First-principles data

* palladium gold phosphide Pd3AuP8 (R-3): r²SCAN formation energy per atom -0.32 eV atom⁻¹